At the PBEsol level, Ta3Cr2 (space group I4/mmm) shows a mean atomic volume of 15.0 A^3/atom.
At the GW (G₀W₀@HSE06) level, hexagonal ordered Si0.5Sn0.5 (space group P63mc, #186) shows a calculated energy gap of 1.04 eV.
At the HSE06 level, hexagonal SrAuSi (space group P63/mmc, #194) (remark: without LO-TO splitting) shows an ω_max(Γ) of 287 cm^-1.
At the PBEsol level, Fe3Al2Si (space group P-3m1) shows a polycrystalline shear wave velocity of 4.543 km/s and a θ_D from elastic constants of 676.1 K.
At the r2SCAN level, tetragonal La3LuLi4O4 (space group I4mm, #107) (on the lattice of La3LuAg4O4) shows a density of electronic states g(E) within roughly 0.4 eV on either side of the Fermi level of 0.418 states/eV per atom.
According to PET-MAD-S 1.6 (machine-learned potential), hexagonal NbRuGe (space group P-6m2, #187) has a Voigt–Reuss–Hill shear modulus of 62.22 GPa, a Hill Young's modulus E_H of 168.2 GPa, an elastic stiffness coefficient c11 of 315.4 GPa, an elastic stiffness coefficient c12 of 202.2 GPa, an elastic stiffness coefficient c13 of 91.89 GPa and an elastic stiffness coefficient c33 of 319.1 GPa.
At the HSE06 level, monoclinic ordered K2S0.5Se0.5 (space group C2/m, #12) (remark: doubtful: it includes the strain energy of another functional's geometry) shows an enthalpy of formation of -1.00 eV/atom.
According to LDA, rhombohedral GeSbSe3 (space group R-3, #148) (+0.5% uniaxial strain along [1-100]) has a calculated energy gap of 0.00 eV.